r2SCAN + a wind-force scattering model predicts that the jump of one host Al atom into a neighboring Al vacancy in Ni5Al3 (space group Cmmm) (2.78 Å jump with fractional vector 0, -0.28, 0.5, from the 2b Al site to the 4j Al site, with the a axis shorter than b) (remark: this method missed its lab check; the calculated sign isn't robust; its sign is often wrong in transition metals) has a wind effective valence times resistivity, K, with the current parallel to the atomic jump (negative sign for a wind force along the electron flow) of 22 uOhm cm, a K (= Z*_w·ρ, I ∥ b, negative along the electron flow) of 17 uOhm cm and a product of resistivity and wind effective charge number, K, current along the c axis (negative if the atom is pushed with the electrons) of 27 uOhm cm.

RPBE + a wind-force scattering model gives the jump of one host Zr atom into a neighboring Zr vacancy in Al3Zr (space group I4/mmm) (4.09 Å jump with fractional vector 0, 0, -0.24, D023 structure) (remark: the same calculation in r2SCAN missed its lab check; may depend on the cell's size; the crystal distorts easily, so it may depend on the cell; another atom leaves its site on the way; its sign is often wrong in transition metals) a wind effective valence times resistivity, K, with the current parallel to the atomic jump (negative sign for a wind force along the electron flow) of -325 uOhm cm.